Calculated properties

According to r²SCAN+rVV10, Cs4Mg2SbAsI2 (P1) (remark: doubtful: it includes the strain energy of another functional's geometry) has an alloy formation enthalpy from the Ima2 parent compounds Cs₂MgAsI and Cs₂MgSbI of -1.054 meV/atom.